Simulation summary

DFT (r2SCAN) predicts that Na substituting for Ag (site 2 of 2) in Ag3AsS4 (Pmn21) (1 in 12) has a lattice constant a of 7.827 Å, a lattice constant b of 7.031 Å, a lattice constant c of 6.642 Å, a mean distance from the doped site to its 4 nearest neighbours of 2.687 Å and a change in volume per atom of 1.035 %.